{"compound": "cubic iridium", "space_group": "Fm-3m", "system": "free-standing (100) nanofilm (thickness 0.96 nm), 5 monolayers", "method": "r²SCAN", "electronic density of states at the Fermi energy, N(EF) [states/(eV atom)]": 0.884}